Computed values

Bi2Se2S in Immm by HSE06 → theoretical bandgap 0.80 eV
Sc2SnO in Pnma by HSE06 → theoretical bandgap 0.00 eV